First-principles data

Within r2SCAN, ScMgSn<sub>2</sub> [I4/mmm] is found to have a reflectivity for light of wavelength 450 nm of 68 %, a reflectivity for light of wavelength 550 nm of 63 %, a reflectivity for light of wavelength 633 nm of 63 % and a reflectivity for light of wavelength 650 nm of 62 %.
AuIn<sub>2</sub>Te [R-3m] was studied in r2SCAN+rVV10, where its density of states at the Fermi level with spin-orbit coupling equals 0.38 per eV per atom.
Within r2SCAN, Ta<sub>4</sub>NbMo<sub>5</sub> [P4/mmm] is found to have a computed E<sub>gap</sub> of 0.00 eV.
Within r2SCAN, Y<sub>3</sub>Ga<sub>7</sub>Al<sub>2</sub> [Cmmm] (remark: metallic, and in good metals electrons carry most of the heat) is found to have a ratio of bulk to shear moduli (K/G) of 1.69, a longitudinal elastic wave velocity (v<sub>l</sub>) of 4.91 km/s, a transverse elastic wave velocity v<sub>t</sub> of 2.82 km/s, an average elastic wave velocity v<sub>m</sub> of 3.13 km/s, a Debye temperature θ<sub>D</sub> of 346 K and a minimum lattice contribution to the thermal conductivity of 0.81 W m⁻¹ K⁻¹.
ScNbSnC [P-6m2] was studied in r2SCAN, where its interband imaginary permittivity ε″ at 0.5 eV equals 57, its interband imaginary permittivity ε″ at 0.75 eV equals 40, its interband imaginary permittivity ε″ at 1 eV equals 25, its interband imaginary permittivity ε″ at 1.25 eV equals 26, its interband imaginary permittivity ε″ at 1.5 eV equals 28 and its interband imaginary permittivity ε″ at 2 eV equals 19.
Within r2SCAN+U, Co<sub>3</sub>OF<sub>5</sub> [P-1] is found to have a hole effective density of states (Nv) at 300 K of 7.2e+20 cm^-3, a splitting between the top valence band and the next same-spin band of 0.02 eV and a ΔE to VB top of opposite spin of 0.10 eV.
Within r2SCAN+rVV10, YSBr [Pmmn] is found to have a hole effective mass along the b axis of 0.27 m₀, a m<sub>h</sub>* along a of 1.0 m₀ and a c-axis hole effective mass of 15 m₀.
C<sub>15</sub>H<sub>15</sub>N<sub>5</sub>O<sub>2</sub> [P-1] was studied in r2SCAN+rVV10, where its N 2p electron count per atom (filled states) equals 3.0 and its occupied N 2p band center relative to the valence band maximum equals -5.81 eV.